DFT results

Within r²SCAN, S-doped Σ7 (213̄0)[0001] symmetric tilt grain boundary of hcp Ru (substitutional at a Ru site 0.5 Å from the GB plane, one solute per 0.61 nm²) (remark: this method missed its lab check) is found to have a segregation energy from a substitutional site in bulk Ru (negative if bound) of -2.45 eV.